First-principles data

DFT (r2SCAN) predicts that the (11-21) surface of YHf2B6 (P6/mmm) has a surface energy per unit area of 2.60 J m-2.
DFT (r2SCAN) predicts that the (2-10) surface of Zn8Ge4Si4AsP15 (P1) has a surface energy per unit area of 0.92 J m-2.
r²SCAN+rVV10 gives Ba3Bi2MgO9(10-14) (P63/mmc) a surface energy per unit area of 1.16 J m-2.
DFT (r2SCAN) predicts that the (10-14) surface of Sc2Zr3N4 (P-3m1) has a surface energy per unit area of 1.63 J m-2.
r²SCAN+rVV10 gives La5Pb2Sb(100) (Pbam) a surface energy per unit area of 0.96 J m-2.
r²SCAN+rVV10 predicts that the (0001) surface of Cu5Ge (R32) has a surface energy per unit area of 1.52 J m-2.
r²SCAN+rVV10 gives Mg2SnGeN4(110) (Pmn21) a surface energy per unit area of 1.87 J m-2.
DFT (r2SCAN) predicts that the (01-12) surface of Hf6ON (R-3) has a surface energy per unit area of 2.22 J m-2.
DFT (r2SCAN) gives Ca3Ag3In8(001) (Immm) a surface energy per unit area of 0.73 J m-2.
DFT (r2SCAN) gives Ca4Zr3O10(100) (Pbca) a surface energy per unit area of 1.22 J m-2.
DFT (r2SCAN) gives the (111) surface of Pd5Se8 (F-43m) a surface energy per unit area of 0.44 J m-2.
DFT (r2SCAN) predicts that ZnIn4P4S(11-20) (R3m) has a surface energy per unit area of 0.65 J m-2.